Calculated properties

When an yttrium–hafnium defect pair (Y_Al–Hf_Al) in wurtzite AlN in #186 (lowest-energy configuration for each charge state) is calculated with HSE06 hybrid DFT (remark: not checked against measurements), the algebraically smallest eigenvalue of Pij, the elastic dipole tensor, in the +1 charge state with EF at the valence-band edge (positive if the crystal expands) is 25.0 eV, the elastic dipole tensor, middle principal component, q = +1, EF at VBM, positive if the defect expands the lattice is 27.7 eV and the P1 in the +1 charge state for EF = Ev (elastic dipole principal values ordered P1 ≥ P2 ≥ P3, positive for dilatation of the crystal) is 27.9 eV.